First-principles data

DFT-PBEsol run on K2CdSiSe4 (I-42m) (remark: without LO-TO splitting) finished: highest phonon wavenumber at q = 0 (without LO–TO splitting) = 426 cm-1
MACE-MPA-0 (machine-learned potential) run on Pb2TiRuO6 (P4/mmm) (remark: without LO-TO splitting) finished: highest phonon wavenumber at q = 0 (without LO–TO splitting) = 621 cm-1
DFT-PBEsol run on platinum(II) sulfide (P42/mmc), -0.75% isotropic strain within the (001) plane (remark: without LO-TO splitting) finished: highest phonon wavenumber at q = 0 (without LO–TO splitting) = 479 cm-1
DFT-HSE06 run on Mg2AgAlSe4 (I-42m) (remark: without LO-TO splitting) finished: highest phonon wavenumber at q = 0 (without LO–TO splitting) = 359 cm-1
r²SCAN+D3(BJ) run on C11H15CuCl2N2O2 (P1), 1 GPa (remark: without LO-TO splitting) finished: highest phonon wavenumber at q = 0 (without LO–TO splitting) = 3539 cm-1
GFN1-xTB (tight binding) run on AlB6As7 (R3) (remark: without LO-TO splitting) finished: highest phonon wavenumber at q = 0 (without LO–TO splitting) = 668 cm-1
MACE-MPA-0 (machine-learned potential) run on TiNb4 (I4/m) (remark: without LO-TO splitting) finished: highest phonon wavenumber at q = 0 (without LO–TO splitting) = 186 cm-1
PET-OMat-S (machine-learned potential) run on Fe2Co2Cu5Au3 (Cm) (remark: without LO-TO splitting) finished: highest phonon wavenumber at q = 0 (without LO–TO splitting) = 256 cm-1
MACE-MPA-0 (machine-learned potential) run on Ti2RuNiAs2 (I-42d) (remark: without LO-TO splitting) finished: highest phonon wavenumber at q = 0 (without LO–TO splitting) = 264 cm-1
MACE-MPA-0 (machine-learned potential) run on Ti2Cu4Ni2B (I4/mmm) (remark: without LO-TO splitting) finished: highest phonon wavenumber at q = 0 (without LO–TO splitting) = 593 cm-1
DFT-PBEsol run on MgPt6Ga (P4/mmm) (remark: without LO-TO splitting) finished: highest phonon wavenumber at q = 0 (without LO–TO splitting) = 294 cm-1
MACE-MPA-0 (machine-learned potential) run on SrNiGa6 (P4/mmm) (remark: without LO-TO splitting) finished: highest phonon wavenumber at q = 0 (without LO–TO splitting) = 227 cm-1
DFT-r2SCAN run on Zr4N2O5 (I4cm), +2% isotropic strain within the (110) plane (remark: without LO-TO splitting) finished: highest phonon wavenumber at q = 0 (without LO–TO splitting) = 745 cm-1
MACE-MPA-0 (machine-learned potential) run on MnRu2Zn (Fm-3m) (remark: not the ground state; without LO-TO splitting) finished: highest phonon wavenumber at q = 0 (without LO–TO splitting) = 226 cm-1
DFT-r2SCAN run on Ni2CuAl (P4/mmm) (remark: without LO-TO splitting) finished: highest phonon wavenumber at q = 0 (without LO–TO splitting) = 331 cm-1
DFT-r2SCAN run on KLiTlSb (R3m) (remark: without LO-TO splitting) finished: highest phonon wavenumber at q = 0 (without LO–TO splitting) = 354 cm-1
PET-OMat-S (machine-learned potential) run on CrPt5 (Cmmm) (remark: without LO-TO splitting) finished: highest phonon wavenumber at q = 0 (without LO–TO splitting) = 200 cm-1
MACE-MPA-0 (machine-learned potential) run on Ti5WRu4 (P4/mmm) (remark: without LO-TO splitting) finished: highest phonon wavenumber at q = 0 (without LO–TO splitting) = 338 cm-1
rVV10 run on Si2H6Cl5SeTa (Cmc21) (remark: without LO-TO splitting) finished: highest phonon wavenumber at q = 0 (without LO–TO splitting) = 2242 cm-1
DFT-PBEsol run on BaGe3O4 (P-62c) (remark: without LO-TO splitting) finished: highest phonon wavenumber at q = 0 (without LO–TO splitting) = 650 cm-1
PET-OMat-S (machine-learned potential) run on Os4FeGa5 (P4/mmm) (remark: without LO-TO splitting) finished: highest phonon wavenumber at q = 0 (without LO–TO splitting) = 223 cm-1
DFT-PBEsol run on CoPt2Cu (P4/mmm) (remark: without LO-TO splitting) finished: highest phonon wavenumber at q = 0 (without LO–TO splitting) = 259 cm-1
SevenNet-l3i5 (machine-learned potential) run on Mg4Au3Sn (R-3m) (remark: without LO-TO splitting) finished: highest phonon wavenumber at q = 0 (without LO–TO splitting) = 211 cm-1
MACE-MPA-0 (machine-learned potential) run on Ru2CoSi (F-43m) (remark: without LO-TO splitting) finished: highest phonon wavenumber at q = 0 (without LO–TO splitting) = 219 cm-1
DFT-r2SCAN run on β-BBO (remark: without LO-TO splitting) finished: highest phonon wavenumber at q = 0 (without LO–TO splitting) = 1549 cm-1
r²SCAN+D3(BJ) run on C22H14N2 (P21/c), 1.5 GPa (remark: without LO-TO splitting) finished: highest phonon wavenumber at q = 0 (without LO–TO splitting) = 3562 cm-1
PET-OMat-S (machine-learned potential) run on Sr2RhPt3Si4 (P-4m2) (remark: without LO-TO splitting) finished: highest phonon wavenumber at q = 0 (without LO–TO splitting) = 327 cm-1
MACE-MPA-0+D3(BJ) (machine-learned potential) run on Si6H12N3OP (R3m) (remark: doubtful: it relaxed to a cell whose proportions differ from the given one's by over 8%; without LO-TO splitting) finished: highest phonon wavenumber at q = 0 (without LO–TO splitting) = 2136 cm-1
SevenNet-0 (machine-learned potential) run on Sc6Sn2N (P-3m1) (remark: without LO-TO splitting) finished: highest phonon wavenumber at q = 0 (without LO–TO splitting) = 347 cm-1
PET-MAD-S 1.6 (machine-learned potential) run on Rb2Hg3Pb2S8 (P-1) (remark: without LO-TO splitting) finished: highest phonon wavenumber at q = 0 (without LO–TO splitting) = 342 cm-1
MACE-MPA-0 (machine-learned potential) run on HgAl4P4Te (R3m) (remark: without LO-TO splitting) finished: highest phonon wavenumber at q = 0 (without LO–TO splitting) = 427 cm-1
DFT-PBEsol run on ScInAl2N4 (P3m1) (remark: without LO-TO splitting) finished: highest phonon wavenumber at q = 0 (without LO–TO splitting) = 783 cm-1